r²SCAN+rVV10 run on monoclinic (P21/c) HfO2 with La on 6.25% of the cation sites and compensating vacancies on 1.56% of the O sites, clamped to the polar phase's (001) plane at +2% biaxial strain, in its own lowest orientation, one quasi-random Hf30La2O63 cell (remark: not checked against measurements) finished: total energy difference with respect to the Pca2_1 ferroelectric film = -42.0 meV per formula unit
r²SCAN+rVV10 run on GaAs(110), with one OH on each top Ga and one H on each top As, W atom (in F5W; bonded to 5 F, and to O of the surface) of the adsorbed product of the step O-H* + WF6 → O-WF5* + HF, coverage 0.74 per nm² (remark: the surface is metastable, as it has a lower form; the product may have lower forms) finished: W-F bond length (min) = 1.84 Å, longest W–F bond = 1.89 Å, W–O bond length to the surface = 1.79 Å, vertical distance above the highest heavy atom of the adsorbate-free surface = 1.6 Å
r²SCAN run on palladium silicide (Pd2Si) [P-62m, No. 189], Fe2P-type structure, in tension along [0001], other stresses relaxed finished: stored elastic energy at 1% elongation = 0.3 meV/atom, stored elastic energy at 2.5% elongation = 2.0 meV/atom, stored elastic energy at 5% elongation = 8.1 meV/atom, stored elastic energy at 7.5% elongation = 17.9 meV/atom, stored elastic energy at 10% elongation = 32.4 meV/atom
HSE run on rutile TiO2, Ru replacing Ti, charge 0, spin 1, about D2h symmetry, nucleus: Ti with 6 O at 1.91 to 1.99 Å, 2.93 Å from the atom with the most spin, mean of 2 alike (remark: not checked against measurements; the sign means little, as η is near 1) finished: ⁴⁷Ti QCC = -15.3 MHz, nuclear quadrupole coupling asymmetry η = 0.94
r²SCAN on HSE06 geometries run on baddeleyite (ZrO2), Ca-vacancy pair (Ca_{Zr}–V_{O}), charge +1, spin 1/2, on the O site with 3 Zr at a mean 2.09 Å, about C1 symmetry, nucleus: O with 4 Zr at 2.15 to 2.27 Å, 2.73 Å from the atom with the most spin (remark: this charge is never the stable one) finished: ¹⁷O quadrupolar coupling constant C_Q = -0.86 MHz, net unpaired spin inside the atomic Voronoi polyhedron = 0.021 electrons
PBEsol on HSE06 geometries run on alpha-Al2O3, Ge-Zn pair (Ge_{Al}–Zn_{Al}), charge -1, spin 1/2, about C3 symmetry, nucleus: Zn with 6 O at 1.93 to 2.22 Å, part of the defect, 2.8 Å from the atom with the most spin (remark: this charge is never the stable one) finished: C_Q(⁶⁷Zn) = 20.2 MHz, net unpaired spin inside the atomic Voronoi polyhedron = -0.001 electrons
RPBE//r²SCAN+rVV10 run on Ge(111), with one H on each top Ge atom, reaction Ge-H* + Si2Cl6 → Ge-Si(SiCl3)Cl2* + HCl (ligand exchange on a hydrogen-ended surface; SiCl3 = trichlorosilyl), 1.25 nm² cell (remark: not checked against measurements) finished: activation energy with respect to the adsorbed reactant = 2.42 eV, ΔE_TS with reactants at infinite separation as reference = 2.80 eV, activation energy of the reverse reaction starting from the adsorbed products = 1.70 eV, overall reaction barrier, maximum energy rise from any state to a subsequent state, including product desorption = 2.80 eV
rev-vdW-DF2//r²SCAN+rVV10 run on SrO-terminated tetragonal SrTiO3(001), hydroxylated and reconstructed, with bridging OH (two Sr each) and lattice OH, and Br in place of 1.7 OH per nm², reaction OH(surface) + HBr(g) → Br(surface) + H2O(g), 1.21 nm² cell (remark: not checked against measurements) finished: average reaction energy from zero to this coverage = -1.08 eV, incremental reaction energy, averaged from 0.8 per nm² up to this coverage = -1.03 eV
PBEsol on rescaled r²SCAN geometries (VASP) run on cadmium selenide (CdSe) [P63mc, No. 186], Ca solute atom at an Cd lattice site near the I2 SF on (0001), charge 0, relative to its site in the bulk (remark: not checked against measurements) finished: E_seg (cubic stacking, 0.4 Å from the fault midplane toward the cation face) = 0.039 eV, site energy E_site in cubic (ABC) stacking at a distance of 3.1 Å from the central plane of the fault in the anion-face direction = 0.019 eV
r²SCAN+rVV10//rev-vdW-DF2 run on O3* → O2* + O* on Ir(100) (remark: the same calculation in rev-vdW-DF2 missed its lab check; it probably has a faster way to split; no saddle, as the path falls straight to the products; a reactant or product has no intact minimum) finished: maximum energy along the proposed reaction path, relative to the gas-phase reactant = -3.48 eV
r²SCAN+rVV10 run on Re_3 adsorbed on pristine β-Si3N4(0001), lowest heaped or upright form (remark: the surface is metastable, as it has a lower form) finished: minimum intra-cluster Re-Re bond length = 2.22 Å, minimum distance to surface N atoms = 1.94 Å, net Bader charge of the cluster = 0.90 e, total Hirshfeld spin moment of the cluster = 0.7 Bohr magnetons, E_adh, frozen free-cluster reference (positive = bound) = 11.21 eV
DD-PBE0 on HSE06 geometries run on polar orthorhombic HfO2 [Pca21, No. 29], La-Si pair (La_{Hf}–Si_{Hf}), charge 0, spin 1/2, about C1 symmetry (remark: a lower, rearranged state exists; the electron may be partly the host's own) finished: net unpaired spin on all hafnium atoms combined = -0.02 electrons, net unpaired spin on all lanthanum atoms combined = 0.01 electrons, net unpaired spin on all oxygen atoms combined = 1.01 electrons, net unpaired spin on all silicon atoms combined = 0.00 electrons
r²SCAN+rVV10 run on Pca2₁ HfO2 with 6.25% In on cation sites, compensated by vacancies on 1.56% of O sites, (001) film at -2% biaxial strain, one quasi-random Hf30In2O63 cell, uniform polarization reversal through the tetragonal structure (remark: not checked against measurements) finished: polarisation switching barrier = 64.3 meV per formula unit, relative energy of the reversed state (initial state = 0, dopants not redistributed) = -3.8 meV per formula unit, switched charge density along c divided by two (P_s) = 55.7 μC cm⁻²
r²SCAN run on a-In-Zn-O (cation ratio In:Zn = 1:5), Zn atom (bonded to 4 O; 3.67 Å from the defect) at interstitial H (charge -1; as H on metal; nearest metals Zn at 1.6 Å, Zn at 1.6 Å, Zn at 2.6 Å, Zn at 2.7 Å and Zn at 2.9 Å) (remark: such values missed their lab check; a learned potential made the glass; the structure isn't a minimum in HSE06; usually not the lowest form at this charge; includes a lasting rearrangement of the glass) finished: ⁶⁷Zn C_Q = 30.8 MHz, asymmetry parameter of the nuclear quadrupole interaction = 0.38
r²SCAN+rVV10//rev-vdW-DF2 run on reaction Al(N(CH3)2)2(CH3)* → Al(N(CH3)2)(CH3)* + N(CH3)2* on Al-terminated D023-ZrAl3(110) (remark: the same calculation in rev-vdW-DF2 missed its lab check) finished: E_TS − E_IS, with the adsorbed reactant as initial state = 0.64 eV, apparent activation barrier, referenced to the gas-phase reactant = -2.38 eV
PBEsol ΔSCF on r²SCAN+rVV10 geometries run on bare Si0.5Ge0.5(100) slab with surface dimers buckled in a p(2 × 2) pattern, surface Si atom (bonded to Si and Ge, and to 2 O of the adsorbate; 0.8 Å below the adsorbate-free surface's top heavy atom) beside reacted O2 (split into O (on Si) and O (on Ge and Si)), coverage 0.82 per nm² (remark: one random arrangement of the alloy; other products may be lower) finished: binding energy E_b of the silicon 2p3/2 level with respect to the vacuum level of the surface without adsorbates (calibrated to one measured line) = 105.54 eV, Si 2p3/2 CLS relative to the substrate component = 1.24 eV
rev-vdW-DF2 run on adsorbed N atom on CoSi(100) with mixed Co–Si termination, the most weakly bound atom of an adsorbed layer of 5.1 N atoms/nm² (4 per cell), with the others left on the surface, most stable site (remark: metastable, as a structure with two adatoms bonded lies lower) finished: z(N) − z(top atoms of clean surface) = 0.60 Å, minimum N–Si interatomic distance = 1.72 Å, minimum N–Co interatomic distance = 2.06 Å, distance from N to its nearest N neighbor in the adlayer = 4.42 Å, AIM atomic charge q_N = -1.78 e
r²SCAN run on wurtzite GaN, Be-F pair (Be_{Ga}–F_{N}), net spin 1 μB at charge 0 and 0 μB at charge -1 (remark: one charge is never the lowest (negative U); such energies were too low in their lab check) finished: vertical absorption energy for exciting an electron from the defect at charge -1 to the conduction band = 1.29 eV, vertical luminescence energy for valence-band hole capture, initial defect charge -1 = 1.07 eV
GGA-PBEsol run on 180° domain wall parallel to (21-30) in AgI (wurtzite, P6_3mc), an IDB* with a kink every 2½ cells, whose step moves those kinks, at +3% biaxial strain across the polar axis (remark: not checked against measurements; the functionals may have ended in unlike forms of the wall) finished: γ_DW = 33.8 mJ/m²
TASK on r²SCAN+rVV10 geometries run on (0001)-oriented wurtzite AlN between short-circuited (110)-oriented TiC electrodes, 8 cation planes thick, rock-salt TiC strained to fit the film, single domain (remark: the same calculation in r2SCAN+rVV10 missed its lab check; an electrode reconstructed; an interface reacted; includes any change in the interface's bonding) finished: Φ_n(P away from electrode) − Φ_n(P toward electrode) = 0.47 eV
r²SCAN run on titanium nitride (Ti2N) [P42/mnm, No. 136], K replacing Ti, rich limits set by the pure elements or spontaneous vacancies, ignoring other compounds (remark: not checked against measurements) finished: defect formation energy of dissolved K, Ti-rich chemical potentials, bulk K reference = 6.81 eV, defect formation energy of dissolved K, N-rich chemical potentials, bulk K reference = 4.61 eV
harmonic transition-state theory on r²SCAN+rVV10//rev-vdW-DF2 run on reaction Al(CH3CH(CH2)CH3)2(acac)* → Al(CH3CH(CH2)CH3)(acac)* + CH3CH(CH2)CH3* on Al-terminated NiAl(100), acac: acetylacetonate (remark: the same calculation in rev-vdW-DF2 missed its lab check on barriers) finished: log10 of the forward rate constant in s⁻¹ at 200 °C = 8.0, log10 of the forward rate constant in s⁻¹ at 300 °C = 8.8, log10 of the forward rate constant in s⁻¹ at 400 °C = 9.4, log10 of the backward rate constant in site⁻¹ s⁻¹ at 300 °C and unit coverages = 1.8, log10 of the reaction probability per gas-surface collision at 300 °C = 0.0
ωB97M-V//ωB97X-D3(BJ) run on the gas-phase dissociation LaCl2(NHtBu)⁺ (rearranged) → LaCl(NHtBu) + Cl⁺ (remark: not checked against measurements) finished: ΔE_diss(0 K) = 10.63 eV
DD-PBE0 on HSE06 geometries run on rock-salt MgO, N-vacancy pair (N_{O}–V_{Mg}), charge 0, spin 1/2, about Cs symmetry, nucleus: Mg with 5 O at 2.01 to 2.09 Å, 2.82 Å from the atom with the most spin (remark: this charge is never the stable one; the isotropic part lacks core polarization) finished: isotropic part of the ²⁵Mg hyperfine tensor = -0.03 MHz, ²⁵Mg axial hyperfine parameter b (A∥ = a + 2b) = -0.28 MHz